Calculated properties

transition-state theory with Eckart tunneling on PW6B95-D3(BJ)//ωB97X-D3(BJ) run on gas-phase ligand exchange SiH2I2 + Al(N(CH3)2)3 → SiHI2N(CH3)2 + AlH(N(CH3)2)2 (remark: not checked against measurements; part of the path wasn't followed, so the barrier may be higher; a far lower saddle may exist; overstated, as the saddle lies below the reactants) finished: log10 of the bimolecular rate constant in cm³/(molecule·s) at 100 °C (high-pressure limit) = -14.4, log10 of the bimolecular rate constant in cm³/(molecule·s) at 200 °C (high-pressure limit) = -14.7, log10 of the bimolecular rate constant in cm³/(molecule·s) at 300 °C (high-pressure limit) = -14.8, log10 of the bimolecular rate constant in cm³/(molecule·s) at 400 °C (high-pressure limit) = -15.0
transition-state theory with Eckart tunneling on PBE0-D3(BJ)//ωB97X-D3(BJ) run on gas-phase protolysis Pt(CH3)2CpCl + HCl → Pt(CH3)CpCl2 + CH4 (remark: the same calculation in ωB97M-V missed its lab check on rates) finished: log10 of the bimolecular rate constant in cm³/(molecule·s) at 100 °C (high-pressure limit) = -31.6, log10 of the bimolecular rate constant in cm³/(molecule·s) at 200 °C (high-pressure limit) = -27.6, log10 of the bimolecular rate constant in cm³/(molecule·s) at 300 °C (high-pressure limit) = -25.0, log10 of the bimolecular rate constant in cm³/(molecule·s) at 400 °C (high-pressure limit) = -23.2
transition-state theory with Eckart tunneling on CCSD(T)//ωB97X-D3(BJ) run on reaction of GeH4 with H2O2 to form GeH3OOH and H2 in the gas phase (remark: the same calculation in ωB97M-V missed its lab check on rates; its basis overbinds saddles with such heavy atoms, so the barrier is probably too low) finished: log10 of the bimolecular rate constant in cm³/(molecule·s) at 100 °C (high-pressure limit) = -38.6, log10 of the bimolecular rate constant in cm³/(molecule·s) at 200 °C (high-pressure limit) = -33.1, log10 of the bimolecular rate constant in cm³/(molecule·s) at 300 °C (high-pressure limit) = -29.5, log10 of the bimolecular rate constant in cm³/(molecule·s) at 400 °C (high-pressure limit) = -26.9
transition-state theory with Eckart tunneling on ωB97M-V//ωB97X-D3(BJ) run on gas-phase reaction Co(acac)2 + SiH2Cl2 → Co(SiHCl2)(acac) + Hacac, Hacac: acetylacetone (enol), acac: acetylacetonate (remark: not checked against measurements) finished: log10 of the bimolecular rate constant in cm³/(molecule·s) at 100 °C (high-pressure limit) = -35.2, log10 of the bimolecular rate constant in cm³/(molecule·s) at 200 °C (high-pressure limit) = -30.9, log10 of the bimolecular rate constant in cm³/(molecule·s) at 300 °C (high-pressure limit) = -28.0, log10 of the bimolecular rate constant in cm³/(molecule·s) at 400 °C (high-pressure limit) = -26.0
transition-state theory with Eckart tunneling on ωB97M-V//ωB97X-D3(BJ) run on reaction of Ti(CH3)Cl3 with CH3OH to form Ti(CH3O)Cl3 and CH4 in the gas phase (remark: this method missed its lab check on rates) finished: log10 of the bimolecular rate constant in cm³/(molecule·s) at 100 °C (high-pressure limit) = -20.2, log10 of the bimolecular rate constant in cm³/(molecule·s) at 200 °C (high-pressure limit) = -19.1, log10 of the bimolecular rate constant in cm³/(molecule·s) at 300 °C (high-pressure limit) = -18.3, log10 of the bimolecular rate constant in cm³/(molecule·s) at 400 °C (high-pressure limit) = -17.7
transition-state theory with Eckart tunneling on r2SCAN-D4//ωB97X-D3(BJ) run on gas-phase abstraction Rh(EtCp)(cod) + OH → Rh(cyclo[C(CHCH3)CHCHCHCH])(cod) + H2O, cod: 1,5-cyclooctadiene (remark: not checked against measurements; overstated, as the saddle lies below the reactants) finished: log10 of the bimolecular rate constant in cm³/(molecule·s) at 100 °C (high-pressure limit) = -9.3, log10 of the bimolecular rate constant in cm³/(molecule·s) at 200 °C (high-pressure limit) = -9.2, log10 of the bimolecular rate constant in cm³/(molecule·s) at 300 °C (high-pressure limit) = -9.2, log10 of the bimolecular rate constant in cm³/(molecule·s) at 400 °C (high-pressure limit) = -9.2
transition-state theory with Eckart tunneling on r2SCAN-D4//ωB97X-D3(BJ) run on the gas-phase insertion SiCl(CH3)3 + SiF2 → CH3Si(CH3)2SiClF2 (remark: the same calculation in ωB97M-V missed its lab check on rates; may be far slower at low pressure) finished: log10 of the bimolecular rate constant in cm³/(molecule·s) at 100 °C (high-pressure limit) = -21.5, log10 of the bimolecular rate constant in cm³/(molecule·s) at 200 °C (high-pressure limit) = -20.1, log10 of the bimolecular rate constant in cm³/(molecule·s) at 300 °C (high-pressure limit) = -19.1, log10 of the bimolecular rate constant in cm³/(molecule·s) at 400 °C (high-pressure limit) = -18.5
transition-state theory with Eckart tunneling on PBE0-D3(BJ)//ωB97X-D3(BJ) run on ligand redistribution NbH3Cl2(g) + SiH4(g) → NbH4Cl(g) + SiH3Cl(g) (remark: not checked against measurements) finished: log10 of the bimolecular rate constant in cm³/(molecule·s) at 100 °C (high-pressure limit) = -25.9, log10 of the bimolecular rate constant in cm³/(molecule·s) at 200 °C (high-pressure limit) = -22.1, log10 of the bimolecular rate constant in cm³/(molecule·s) at 300 °C (high-pressure limit) = -20.0, log10 of the bimolecular rate constant in cm³/(molecule·s) at 400 °C (high-pressure limit) = -18.9
transition-state theory with Eckart tunneling on PW6B95-D3(BJ)//ωB97X-D3(BJ) run on reaction of SiCl4 with PH3 to form PH2SiCl3 and HCl in the gas phase (remark: the same calculation in ωB97M-V missed its lab check on rates) finished: log10 of the bimolecular rate constant in cm³/(molecule·s) at 100 °C (high-pressure limit) = -36.4, log10 of the bimolecular rate constant in cm³/(molecule·s) at 200 °C (high-pressure limit) = -31.4, log10 of the bimolecular rate constant in cm³/(molecule·s) at 300 °C (high-pressure limit) = -28.1, log10 of the bimolecular rate constant in cm³/(molecule·s) at 400 °C (high-pressure limit) = -25.7
transition-state theory with Eckart tunneling on PBE0-D3(BJ)//ωB97X-D3(BJ) run on the gas-phase silylation TaI5 + Si2Cl6 → Ta(SiCl3)I4 + SiCl3I (remark: not checked against measurements) finished: log10 of the bimolecular rate constant in cm³/(molecule·s) at 100 °C (high-pressure limit) = -40.0, log10 of the bimolecular rate constant in cm³/(molecule·s) at 200 °C (high-pressure limit) = -35.0, log10 of the bimolecular rate constant in cm³/(molecule·s) at 300 °C (high-pressure limit) = -31.7, log10 of the bimolecular rate constant in cm³/(molecule·s) at 400 °C (high-pressure limit) = -29.4
transition-state theory with Eckart tunneling on PW6B95-D3(BJ)//ωB97X-D3(BJ) run on the gas-phase protolysis YCl3 + HCOOH → Y(HCOO)Cl2 + HCl (remark: the same calculation in ωB97M-V missed its lab check on rates; in ωB97M-V at 300 °C it's limited by collisions, so only an upper bound; overstated, as the saddle lies below the reactants) finished: log10 of the bimolecular rate constant in cm³/(molecule·s) at 100 °C (high-pressure limit) = -9.4, log10 of the bimolecular rate constant in cm³/(molecule·s) at 200 °C (high-pressure limit) = -9.4, log10 of the bimolecular rate constant in cm³/(molecule·s) at 300 °C (high-pressure limit) = -9.4, log10 of the bimolecular rate constant in cm³/(molecule·s) at 400 °C (high-pressure limit) = -9.4
transition-state theory with Eckart tunneling on PW6B95-D3(BJ)//ωB97X-D3(BJ) run on gas-phase abstraction Ru(acac)3 + OH → Ru(CH3C(O)CHC(CH2)O)(acac)2 + H2O, acac: acetylacetonate (remark: not checked against measurements; overstated, as the saddle lies below the reactants) finished: log10 of the bimolecular rate constant in cm³/(molecule·s) at 100 °C (high-pressure limit) = -11.5, log10 of the bimolecular rate constant in cm³/(molecule·s) at 200 °C (high-pressure limit) = -11.9, log10 of the bimolecular rate constant in cm³/(molecule·s) at 300 °C (high-pressure limit) = -12.1, log10 of the bimolecular rate constant in cm³/(molecule·s) at 400 °C (high-pressure limit) = -12.3
transition-state theory with Eckart tunneling on CCSD(T)//ωB97X-D3(BJ) run on reaction of Sn(CH3)Cl3 with HCl to form SnCl4 and CH4 in the gas phase (remark: the same calculation in ωB97M-V missed its lab check on rates; its basis overbinds saddles with such heavy atoms, so the barrier is probably too low) finished: log10 of the bimolecular rate constant in cm³/(molecule·s) at 100 °C (high-pressure limit) = -35.0, log10 of the bimolecular rate constant in cm³/(molecule·s) at 200 °C (high-pressure limit) = -30.5, log10 of the bimolecular rate constant in cm³/(molecule·s) at 300 °C (high-pressure limit) = -27.5, log10 of the bimolecular rate constant in cm³/(molecule·s) at 400 °C (high-pressure limit) = -25.4
transition-state theory with Eckart tunneling on PBE0-D3(BJ)//ωB97X-D3(BJ) run on gas-phase protolysis TaH3Cp2 + HCl → TaH2Cp2Cl + H2 (remark: the same calculation in ωB97M-V missed its lab check on rates) finished: log10 of the bimolecular rate constant in cm³/(molecule·s) at 100 °C (high-pressure limit) = -22.4, log10 of the bimolecular rate constant in cm³/(molecule·s) at 200 °C (high-pressure limit) = -20.3, log10 of the bimolecular rate constant in cm³/(molecule·s) at 300 °C (high-pressure limit) = -18.9, log10 of the bimolecular rate constant in cm³/(molecule·s) at 400 °C (high-pressure limit) = -17.9
transition-state theory with Eckart tunneling on ωB97M-V//ωB97X-D3(BJ) run on ligand redistribution GeCl4(g) + SiF4(g) → GeCl3F(g) + SiClF3(g) (remark: not checked against measurements) finished: log10 of the bimolecular rate constant in cm³/(molecule·s) at 100 °C (high-pressure limit) = -37.3, log10 of the bimolecular rate constant in cm³/(molecule·s) at 200 °C (high-pressure limit) = -32.3, log10 of the bimolecular rate constant in cm³/(molecule·s) at 300 °C (high-pressure limit) = -29.1, log10 of the bimolecular rate constant in cm³/(molecule·s) at 400 °C (high-pressure limit) = -26.8
transition-state theory with Eckart tunneling on CCSD(T)//ωB97X-D3(BJ) run on ligand redistribution SiF4(g) + TiCl4(g) → SiClF3(g) + TiCl3F(g) (remark: not checked against measurements; its basis overbinds saddles with such heavy atoms, so the barrier is probably too low) finished: log10 of the bimolecular rate constant in cm³/(molecule·s) at 100 °C (high-pressure limit) = -29.0, log10 of the bimolecular rate constant in cm³/(molecule·s) at 200 °C (high-pressure limit) = -25.8, log10 of the bimolecular rate constant in cm³/(molecule·s) at 300 °C (high-pressure limit) = -23.7, log10 of the bimolecular rate constant in cm³/(molecule·s) at 400 °C (high-pressure limit) = -22.2